{"compound": "YMgHg2", "space_group": "Fm-3m", "method": "GGA-PBEsol", "line resistivity at 8 nm linewidth and 300 K (square cross-section, spin-orbit effects included) [μΩ·cm]": 23.7}